Simulation summary

Calculations on a (01-11) slab of IrSc2O6 (space group P321, trigonal) with r2SCAN yield an ionization potential of 5.87 eV.